DFT-r2SCAN predicts that a neutral Mn vacancy in Mn3Ni3Al2 (R3m) (Mn-rich) has a formation enthalpy of 0.2 eV. DFT-r2SCAN predicts that LaHf2N3 (P-3m1) has a bulk modulus B of 203 GPa. DFT-r2SCAN gives Hf3WC4 (#194) an elastic shear modulus of 210 GPa and a modulus of elasticity of 504 GPa. DFT-r2SCAN predicts that Os2VGa (#225) has a net spin moment of 0.0 Bohr magnetons per atom. r2SCAN+rVV10 predicts that Rb17BaMg9OF35 (#107) has a bulk modulus B of 54 GPa. DFT-r2SCAN gives CsTa68S8 (#65) a ΔHf of -0.2 eV per atom. DFT (LDA) predicts that ScAu2Al (#225) has a mass density of 11.54 g/cc, an energy relative to the most stable decomposition products of 8 meV per atom and a DOS at the Fermi level of 0.46 per eV per atom. DFT-r2SCAN gives the (011) facet of Cr2P (dichromium phosphide) (#11) a specific surface energy of 1.2 J/m^2. DFT-r2SCAN predicts that HgTiO3 (mercury titanate) (#167) has a mass density of 8.62 g/cc, an energy relative to the most stable decomposition products of 73 meV per atom and an energy of cohesion of 4.82 eV per atom. DFT-r2SCAN predicts that RbMoSbO6 (#46) has a mass density of 4.81 g/cc, an energy relative to the most stable decomposition products of -22 meV per atom and an energy of cohesion of 4.83 eV per atom. r2SCAN+rVV10 predicts that Na2PdSe2 (#71) has a volume of 22 A^3/atom. DFT-r2SCAN gives Ba2SnWO6 (#14) a ΔHf of -2.5 eV per atom. DFT-r2SCAN predicts that Be2GaSi2N5 (#9) has a bulk modulus B of 224 GPa. DFT-r2SCAN predicts that a neutral N vacancy in Ca8AuB5N10 (P4/mmm) (remark: unsure) has a M_tot(with vacancy) − M_tot(pristine) of 0.00 μB. r2SCAN+rVV10 gives Ac3AgS2 (Cmcm) a maximum local magnetic moment of 0.05 μB, a μ0M of 0.03 T and an absolute value of the spin polarization at EF of 7 %. DFT-HSE06 gives Rb2Ba3Si4Te4O24 (#148) a computed Eg (direct) of 5.43 eV.